Crystal  Case  Functional  Remark  net Ni deposition per ALD cycle at 300 °C [atoms/nm²]  net Si deposition per ALD cycle at 300 °C [atoms/nm²]
thermal ALD of NiSi on Ni/Si-terminated NiSi(010) (axes b < a < c) from Ni(CH2CHCH2)Cp, then SiH3CH3  doses: 10 Pa for 2 s then 100 Pa for 10 s, with 5 s purges  a mean-field microkinetic model on RPBE//rev-vdW-DF2 (worse than guessing on published processes)  this model missed its lab check; growth from the precursor alone may be false; the precursor already loosens a ligand as it lands; the model has no sink for the precursor's carbon, so any that stays limits growth; saturation is unsure, as dense layers rebuild the surface; self-limited growth, off the film's composition, with solid SiC favoured  2.8  5.6